intermetallic VNiRuAl (F-43m) by DFT-r2SCAN => permittivity at 633 nm (ε1) 8.3, permittivity at 633 nm (ε2) 23
intermetallic YAu2Ga2 (I4/mmm) by DFT-r2SCAN => permittivity at 633 nm (ε1) 1.7, permittivity at 633 nm (ε2) 15
Ga2GeTe4 (I-42m) by r2SCAN+rVV10 => permittivity at 633 nm (ε1) 13, permittivity at 633 nm (ε2) 6.9
intermetallic Ni2PtZn2 (C2/m) by DFT-r2SCAN => permittivity at 633 nm (ε1) -6.7, permittivity at 633 nm (ε2) 18